Calculated properties

formula & system & method & remark & result \\
\hline
α-quartz SiO$_2$(10$\bar{1}$0) surface with 7.6 vicinal silanols/nm² & band of the Si-O stretch of OH bonded to Si (one mode per cell) at the reacting site before the step O-H* + SiMe3(NMe2) → O-SiMe3* + HNMe2, cell area 1.3 nm² & HSE06-D3(BJ) & - & mean length of the stretching bonds 1.633 Å \\
bare (0001)-oriented Ru & band of the symmetric C-H stretch of CH3 bonded to C (2 modes per cell) at the reacting site after the step ZnEt2 → ZnEt* + Et*, cell area 1.0 nm² & r²SCAN+rVV10 & the product may have lower forms & mean length of the stretching bonds 1.096 Å; Cartesian force constant between the bond's two atoms (along the bond) 29.0 eV/Å² \\
bare (110)-oriented Mo & band of the Si-Cl stretch of Cl bonded to Si (mixed with the symmetric Mo-Si stretch of Si bonded to Cl and three Mo; one mode per cell) at the reacting site before the step SiH2Cl* → SiH2* + Cl* (earlier: SiH2Cl2 dissociates at its bond to Cl), cell area 1.1 nm² & r²SCAN+rVV10 & - & mean length of the stretching bonds 2.056 Å; Cartesian force constant between the bond's two atoms (along the bond) 14.6 eV/Å²; share of the named motion in the band 72 % \\
InAs(110), clean surface & band of the antisymmetric C-H stretch of CH3 bonded to Si (6 modes per cell) at the reacting site after the step SiMe3(NMe2) → SiMe3* + NMe2*, cell area 1.6 nm² & DFT-PBEsol & the product may have lower forms & mean length of the stretching bonds 1.105 Å \\
(2×1) Si(001) with H termination everywhere else & band of the Si-Cl stretch of Cl bonded to Si (one mode per cell) at the reacting site before the step Cl* + H* → HCl(g) (with one atom from each of two neighbouring top atoms that aren't dimerised (SiH-Cl and GeH-H); each site atom also has an outer H), cell area 2.4 nm² & rev-vdW-DF2 & - & mean length of the stretching bonds 2.091 Å \\
bare hexagonal La2O3(0001) & band of the antisymmetric Si-C stretch of CH3 bonded to Si (mixed with the rock of CH3 bonded to Si; 2 modes per cell) at the reacting site after the step SiMe3(NMe2) → SiMe3* + NMe2*, 1.2 nm² cell & rev-vdW-DF2 & the product may have lower forms & mean length of the stretching bonds 1.881 Å \\
hydroxylated α-Al$_2$O$_3$(0001) (15.3 bridging OH/nm²) & band of the Al-O stretch of OH bonded to two Al and Mo (mixed with the bend of OH bonded to two Al and Mo; antisymmetric Mo-O stretch of O bonded to two Al and Mo; one mode per cell) at the reacting site before the step O-H* + (O)2MoF4* → (O)3MoF3* + HF (earlier: MoF6 binds at O-H and loses F as HF, then the grafted group loses F as HF to another O-H), cell area 1.4 nm² & rev-vdW-DF2 & - & mean length of the stretching bonds 1.847 Å \\
hydroxylated bixbyite-type Y$_2$O$_3$(111) (3.1 bridging OH nm⁻²) & band of the antisymmetric C-H stretch of CH3 bonded to Si (6 modes per cell) at the reacting site after the step O-H* + SiMe3(NMe2) → O-SiMe3* + HNMe2, cell area 1.9 nm² & rev-vdW-DF2 & the product may have lower forms & mean length of the stretching bonds 1.105 Å \\
amorphous InGaZnO$_4$ with a surface OH density of 6.9 nm⁻² & band of the Ga-O stretch of OH bonded to Ga and W (mixed with the antisymmetric W-F stretch of F bonded to W; Ga-F stretch of F bonded to Ga and W; one mode per cell) at the reacting site before the step O-H* + O-WF5* → (O)2WF4* + HF (earlier: WF6 binds at O-H and loses F as HF), cell area 1.2 nm² & DFT-PBEsol & one small patch, and a learned potential made the glass & mean length of the stretching bonds 1.964 Å \\
bare m-HfO$_2$($\bar{1}$11) & band of the antisymmetric C-H stretch of CH3 bonded to Si (5 modes per cell) at the reacting site after the step SiMe3Cl → SiMe3* + Cl*, cell area 1.3 nm² & DFT-PBEsol & the product may have lower forms & mean length of the stretching bonds 1.104 Å \\
fully passivated Ge(100)-2×1 with one SH on each dimer atom along one side of the row and one H on each along the other & band of the S-H stretch of weakly hydrogen-bonded SH bonded to Ge (2 modes per cell) at the reacting site before the step S-H* + MoO2Cl2 → S-MoO2Cl* + HCl, cell area 1.3 nm² & r²SCAN+rVV10 & - & mean length of the stretching bonds 1.347 Å; Cartesian force constant between the bond's two atoms (along the bond) 24.4 eV/Å²; hydrogen-bond length from H to S 2.83 Å \\
AlN(10-10), with one NH2 on each top Al and one H on each top N & band of the antisymmetric Al-N stretch of NH bonded to three Al (one mode per cell) at the reacting site after the step N-H* + HfCl4 → N-HfCl3* + HCl, 0.9 nm² cell & HSE06-D3(BJ) & the product may have lower forms & mean length of the stretching bonds 1.878 Å \\
clean Si$_{0.25}$Ge$_{0.75}$(001)-(2×1) surface & band of the Si-C stretch of CH3 bonded to Si (mixed with the wag of SiH2 bonded to C and Si; one mode per cell) at the reacting site after the step SiH3CH3(g) → SiH2CH3* + H* (at the two atoms of one dimer (bare Si and bare Si)), cell area 2.5 nm² & r²SCAN+rVV10 & the product may have lower forms & mean length of the stretching bonds 1.871 Å; Cartesian force constant between the bond's two atoms (along the bond) 14.3 eV/Å²; share of the named motion in the band 68 % \\
Si0.5Ge0.5(100), with OH on each dimer's Si and H on its Ge, on alternate sides of the row & band of the Ge-H stretch of GeH bonded to Ge and two Si (one mode per cell) at the reacting site after the step O-H* + Hf(NMe2)4 → O-Hf(NMe2)3* + HNMe2, 1.2 nm² cell & r²SCAN+rVV10 & one random arrangement of the alloy; the product may have lower forms & mean length of the stretching bonds 1.549 Å; Cartesian force constant between the bond's two atoms (along the bond) 14.2 eV/Å² \\
4H-SiC(0001), with one OH on each top Si atom & band of the O-H stretch of hydrogen-bonded OH bonded to Si (the highest in wavenumber of 3 such; 3 modes per cell) at the reacting site after the step O-H* + HfCl4 → O-HfCl3* + HCl, 1.0 nm² cell & r²SCAN+rVV10 & an idealized termination; the product may have lower forms & mean length of the stretching bonds 0.970 Å; Cartesian force constant between the bond's two atoms (along the bond) 45.8 eV/Å²; hydrogen-bond length from H to O 2.15 Å \\
bare (111)-oriented Rh & band of the symmetric N-C stretch of CH3 bonded to N (one mode per cell) at the reacting site before the step NMe2* + H* → HNMe2 (earlier: HNMe2 dissociates at a bond to H), cell area 1.0 nm² & r²SCAN+rVV10 & - & mean length of the stretching bonds 1.466 Å; Cartesian force constant between the bond's two atoms (along the bond) 17.9 eV/Å² \\
β-phase Si$_3$N$_4$ (0001) surface with areal densities of 6.0 NH$_2$/nm² and 6.0 NH/nm² & band of the Si-N stretch of NH2 bonded to Si (2 modes per cell) at the reacting site before the step N-H* + SiH3(NiPr2) → N-SiH3* + HNiPr2, cell area 1.5 nm² & rev-vdW-DF2 & - & mean length of the stretching bonds 1.741 Å \\
bare (111)-oriented Ir & band of the antisymmetric Mo-F stretch of F bonded to Ir and Mo (one mode per cell) at the reacting site after the step MoF6 → MoF5* + F*, cell area 1.0 nm² & rev-vdW-DF2 & the product may have lower forms & mean length of the stretching bonds 2.145 Å \\